formula  space group  case  method  result  lab value
B1 Ge2 Hf6  P31m, #157  -  r2SCAN  cell length a 7.276 Å; length of lattice vector c 3.573 Å  -
Pd4Au3Sn2  C2/m  -  r2SCAN  cell length a 8.660 Å; b lattice parameter 4.170 Å; length of lattice vector c 8.666 Å; calculated density 13.64 g cm⁻³; nearest-neighbor distance averaged over all atoms 2.772 Å; angle between the a and c axes of the conventional cell 102.8 °  -
Br2 F1 Y1  Immm, #71  -  HSE06+D3  cell length a 4.112 Å; b lattice parameter 4.312 Å; length of lattice vector c 13.35 Å; calculated density 3.755 g cm⁻³; nearest-neighbor distance averaged over all atoms 2.481 Å; mean interlayer spacing ⟨d⟩ 6.677 Å  -
Zn$_{3}$V$_{2}$O$_{8}$ (trizinc divanadate)  Cmce, #64  Te on the Zn site (site 1 of 2), 1 in 6  r2SCAN  cell length a 6.125 Å; b lattice parameter 11.62 Å; length of lattice vector c 8.451 Å; mean distance between the dopant and its 6 nearest neighbours 2.154 Å; ΔV$_{atom}$/V$_{atom}$ 4.457 %  -
calcium iron tungsten oxide Ca$_{2}$FeWO$_{6}$  R3, #146  Nb on the W site, 1 in 4  r2SCAN  cell length a 5.518 Å; length of lattice vector c 13.42 Å; mean distance between the dopant and its 6 nearest neighbours 1.988 Å; ΔV$_{atom}$/V$_{atom}$ 0.969 %  -
Sc$_{2}$S$_{3}$ (discandium trisulfide)  Fddd, #70  La on the Sc site (site 2 of 2), 12.5% La  HSE06  cell length a 7.660 Å; b lattice parameter 10.67 Å; length of lattice vector c 22.25 Å; mean distance between the dopant and its 6 nearest neighbours 2.803 Å; ΔV$_{atom}$/V$_{atom}$ 6.446 %  -
silver cadmium aluminum sulfide AgCd$_{2}$AlS$_{4}$  I$\bar{4}$2m, #121  -  r2SCAN  cell length a 5.818 Å; length of lattice vector c 11.00 Å  -
intermetallic Mn$_{7}$Fe$_{9}$  Pm$\bar{3}$m, #221  Mo on the Mn site (site 3 of 3), 1 in 14  PBEsol  cell length a 5.579 Å; mean distance between the dopant and its 8 nearest neighbours 2.459 Å; ΔV$_{atom}$/V$_{atom}$ 1.599 %  -
As1 Cd1 Sb1 Sr2  Cmc2$_{1}$, #36  Sn on the Sb site, 1 in 6  r2SCAN  cell length a 4.532 Å; b lattice parameter 17.24 Å; length of lattice vector c 8.107 Å; mean distance between the dopant and its 8 nearest neighbours 3.294 Å; ΔV$_{atom}$/V$_{atom}$ 0.366 %  -
intermetallic NbW$_{2}$Mo  Fm$\bar{3}$m, #225  Ta on the Nb site, 12.5% Ta  r2SCAN  cell length a 6.386 Å; mean distance between the dopant and its 8 nearest neighbours 2.769 Å; ΔV$_{atom}$/V$_{atom}$ 0.143 %  -
zinc-blende gallium monophosphide  F$\bar{4}$3m, #216  Bi on the P site, 12.5% Bi  HSE06  cell length a 5.574 Å; mean distance between the dopant and its 4 nearest neighbours 2.575 Å; ΔV$_{atom}$/V$_{atom}$ 6.099 %  -
potassium sodium thallium iodide K$_{2}$NaTlI$_{4}$  P2/m, #10  Se on the I site (next to 3 K, 2 Na and 1 Tl), 1 in 16  HSE06  cell length a 8.524 Å; b lattice parameter 4.903 Å; length of lattice vector c 8.518 Å; mean distance between the dopant and its 6 nearest neighbours 3.258 Å; ΔV$_{atom}$/V$_{atom}$ -1.878 %  -
intermetallic TaRuNiCu  Pmmm, #47  -  r2SCAN  cell length a 3.499 Å; b lattice parameter 3.791 Å; length of lattice vector c 3.974 Å  -
hexagonal zirconium monophosphide  -  -  r2SCAN  cell length a 3.709 Å; length of lattice vector c 12.56 Å  a = 3.677, c = 12.53 Å (β, γ'-MoC type)
Fr2HgF2Cl2  I4/mmm  -  HSE06  cell length a 5.044 Å; length of lattice vector c 16.40 Å; calculated density 6.014 g cm⁻³; nearest-neighbor distance averaged over all atoms 2.692 Å; shortest nearest-neighbor distance 2.455 Å  -
CoSeBr  Pmmn  -  r2SCAN+rVV10  cell length a 3.470 Å; b lattice parameter 4.707 Å; length of lattice vector c 7.690 Å  -